Simulation summary

| crystal | space group | system | functional | remark | result |
|---|---|---|---|---|---|
| YNiAl4Ge2 | R-3m | neutral Al vacancy, site 6c at 0 0 0.42, Al-rich | DFT (r2SCAN) | - | unrelaxed formation energy 2.80 eV; change of net moment 0.0 μB |
| trigonal ordered Cd0.5Zn0.5Te | P3m1 | Te_Cd | r²SCAN+rVV10 with HSE06 band edges | further charges may be stable | unpaired electrons (charge +2) 0.00; unpaired electrons (charge +1) 1; unpaired electrons (charge 0) 0.00; unpaired electrons (charge -2) 0.00 |
| monoclinic Ba7B4S13 | C2/c | (001) surface plane, top layer half a plane of S, then S | r²SCAN+rVV10 | - | surface energy 0.55 J/m2 |
| tetragonal ordered CdTe0.5Se0.5 | P-4m2 | F_Te | hybrid DFT (HSE06) | - | transition level above valence band (+1/0) 1.34 eV; transition level below conduction band (+1/0) 0.01 eV |
| double perovskite PtMgLa2O6 | - | (001) surface plane, top layer half a plane of La2O2, then 2 O | DFT (r2SCAN) | - | empty surface states below conduction bottom 0.33 eV; tensile surface stress averaged over directions 1.2 N/m |
| scheelite-type VYO4 | I4_1/a | Cl_O | r²SCAN with HSE06 band edges | - | emission width at 300 K (hole capture at charge 0) 0.64 eV |
| orthorhombic Nb2O14S3 | Pna2_1 | F_O, Wyckoff site 4a, x = 0.12, y = 0.65, z = 0.23 | hybrid DFT (HSE06) | further charges may be stable | transition level above valence band (+1/0) 3.16 eV; transition level below conduction band (+1/0) 1.58 eV |
| triclinic SrFe2P4O14 | P-1 | (112) surface plane, top layer O, then half a plane of O and O | r²SCAN+U | - | surface energy 0.81 J/m2 |
| cubic TlMg2Li | Fm-3m | (100) surface plane, top layer 2 Mg, then LiTl | DFT (r2SCAN) | - | work function 3.52 eV |
| IrAs2.25P0.75 | Im-3 | configurationally random alloy | DFT (r2SCAN) | - | volume 18.5 Å³/atom |
| orthorhombic MoDyB4 | Pbam | (100) surface plane, top layer B (out of DyMoB), then B, DyMoB (out of DyMoB2) and B, from the bulk band edges | DFT (r2SCAN) | 4f levels left out | ionization energy 4.47 eV |
| orthorhombic C6H14Ge3N2O6 | P2_12_12 | - | hybrid DFT (HSE06) | - | computed layer band gap 4.93 eV |